DFT results

1. Mg4AgIn5 (space group P4/mmm, #123): PBEsol elastic constant C33 80.85 GPa, elastic constant C44 7.24 GPa, Poisson's ratio (Hill average) 0.372, longitudinal speed of sound in a polycrystal 3.369 km/s, transverse speed of sound in a polycrystal 1.522 km/s, elastic Debye temperature 182.8 K
2. MgMn2P2O8F2 (space group P-1, #2), neutral V_O (site 4 of 4), 30-atom host supercell: DD-RSH-CAM computed widest gap near the Fermi level 2.532 eV, computed gap between filled and empty levels 2.532 eV, net spin moment of the cell 0.000 μB, largest spin moment on one atom 3.892 μB
3. TiCoAl (space group I4mm, #107), Zr_Ti, substitution level 1/9: HSE06 (remark: doubtful: it includes the strain energy of another functional's geometry) substitution energy 0.33 eV
4. MgAl2O4 (space group Cmcm, #63), Ti_Al, substitution level 1/12: DD-PBE0 computed widest gap near the Fermi level 5.134 eV, computed gap between filled and empty levels 5.134 eV, net spin moment of the cell 1 μB, largest spin moment on one atom 0.869 μB
5. PtS (space group Fm-3m, #225): r2SCAN bulk modulus 168 GPa
6. Au5Ag6Zn (space group Immm, #71): r2SCAN volume 17.1 Å³/atom
7. ordered Rb0.5Na2.5As (010) (space group Immm, #71), 8.9 Å thick layer: sX-LDA ionization potential 2.83 eV
8. BaGeP2 (space group I-42d): r2SCAN electron effective mass 0.36 m_e
9. Al12CoNi2 (space group C2/m, #12): PBEsol (remark: doubtful: the cell and its end members may not have kept one structure) energy of mixing from Al4Co and Al4Ni in the Cmmm structure 43.62 meV/atom
10. Ta3Si5Ge (space group C2, #5): PBEsol bulk modulus 192 GPa
11. YScCu2Ga2 (11-20) (space group P-3m1, #164), 4.2 Å thick layer: r2SCAN mean distance to the nearest neighbour 2.567 Å, distance between the film's outermost nuclei 2.262 Å, shortest distance between two atoms 2.445 Å
12. LaAu3Al3, (100) film, thickness ≈ 9 Å, indices referred to the ordered cell, Tl substituted for the outermost Al: r2SCAN density of states within about 0.2 eV of the Fermi level 0.553 states/eV per atom
13. RbNbCl6 (space group R-3), (11-20) surface, 4.7 Å film: PET-OMAD-S (machine-learned potential) (remark: doubtful) surface energy 0.03 J/m2
14. Ti4BN2 (space group Cmcm, #63), S_B, substitution level 1/6: r2SCAN+D3(BJ)-ATM density of states within about 0.4 eV of the Fermi level 0.402 states/eV per atom
15. SnMoO4 (space group I41md, #109): PBEsol (remark: not the ground state) magnetic moment 0.31 μB/atom
16. Fe8Co (space group I4/mmm, #139), neutral V_Fe (next to 2 Co and 6 Fe), 27-atom host supercell: PBEsol+DMFT largest lasting moment of a d shell in the paramagnet 2.234 μB, largest instantaneous moment of a d shell 2.603 μB
17. WCr4Ga (space group F-43m), Sb substituting for Cr, 1 in 16: r2SCAN substitution energy 1.80 eV
18. GeSi8C (space group Cm, #8), Sn_Si (site 5 of 8), 6.25% Sn doping: HSE06 computed widest gap near the Fermi level 0.286 eV, computed gap between filled and empty levels 0.286 eV
19. Cs2SrMgBi2 (space group P-4m2, #115): HSE06 computed widest gap near the Fermi level 1.067 eV, computed gap between filled and empty levels 1.067 eV
20. Mg2Cd4S3Se3 (space group P3m1, #156), neutral V_S (next to 3 Cd and 1 Mg), 36-atom host supercell: r2SCANh computed widest gap near the Fermi level 2.138 eV, computed gap between filled and empty levels 2.138 eV
21. Ta3C2 (space group R-3m): PET-OMat-S (machine-learned potential) formation energy -0.67 eV/atom
22. LiBaBi (space group P4/nmm, #129): PET-OMAD-S (machine-learned potential) (remark: without LO-TO splitting) highest zone-center phonon 314 cm-1
23. NbRuGe (11-20) (space group P-6m2, #187), 8.5 Å thick layer: MGGAC density of states within about 0.2 eV of the Fermi level 0.779 states/eV per atom
24. RbHS (010) (space group P21/m, #11), 10.1 Å thick layer: PET-MAD-S 1.6+D3(BJ) (machine-learned potential) surface energy 0.33 J/m2
25. CaPd4Al6 (space group P-6m2, #187), neutral Al_i, relative to the pure elements, supercell of 33 atoms: SevenNet-0 (machine-learned potential) formation energy 1.03 eV
26. Pt6Cu5Al (010) (space group Cmmm, #65), 17.6 Å thick layer: r2SCAN computed band gap 0.00 eV
27. Pt7Ni (space group Fm-3m, #225): PBEsol+DMFT largest lasting moment of a d shell in the paramagnet 0.800 μB, largest instantaneous moment of a d shell 1.050 μB
28. Pd4Ag5 (space group I4/mmm): r2SCAN lattice constant a 8.507 Å, lattice constant c 4.011 Å, density 11.04 g/cm³, mean distance to the nearest neighbour 2.816 Å, shortest distance between two atoms 2.811 Å
29. Zr3Ti2NbNi9 (space group Cm): MACE-MPA-0 (machine-learned potential) volume 14.2 Å³/atom
30. Ti2Nb4Ni9 (space group Cm, #8): optB86b-vdW (remark: doubtful: it includes the strain energy of another functional's geometry) formation energy -0.22 eV/atom
31. ordered InSe0.5S0.5 (space group P2/m, #10), I_S, substitution level 1/8: HSE06+D3(BJ) (remark: doubtful: the cell isn't fully relaxed) computed widest gap near the Fermi level 0.549 eV, computed gap between filled and empty levels 0.000 eV
32. CaAl2Te4 (space group I422, #97): r2SCAN lattice constant a 8.191 Å, lattice constant c 6.703 Å